Simulation summary

r²SCAN predicts that HgRh4Y3 in R-3m, no. 166 has a formation enthalpy of -0.73 eV per atom. As measured, As2Te3 (C2/m) has a formation enthalpy of -0.078056 eV/atom (298.15 K). vdW-DF-cx gives β-As2Te3 a formation enthalpy of -0.01 eV per atom. r²SCAN predicts that ZrHf2O in Cc, no. 9 has a formation enthalpy of -1.48 eV per atom. HSE06+D3 gives SnSbO2Cl in I4mm, no. 107 a formation enthalpy of -1.25 eV per atom. r²SCAN predicts that schafarzikite-type NiSb2O4 has a formation enthalpy of -1.36 eV per atom. HSE06 predicts that delafossite CuAlO2 in R-3m has a formation enthalpy of -2.19 eV per atom. In the lab, Sr2SiO4 (Pnma) shows a formation enthalpy of -2270.5 kJ/mol (298 K). r²SCAN predicts that α'-Sr2SiO4 has a formation enthalpy of -3.29 eV per atom. optB86b-vdW gives 1T-SiTe2 in P-3m1 a formation enthalpy of 0.06 eV per atom.